First-principles data

one Pd adatom on the clean monoclinic HfO₂(-111) surface was studied in HSE06//r2SCAN+rVV10 (remark: the same calculation in r2SCAN+rVV10 missed its lab check on barriers), where its lowest hopping diffusion barrier equals 0.401 eV.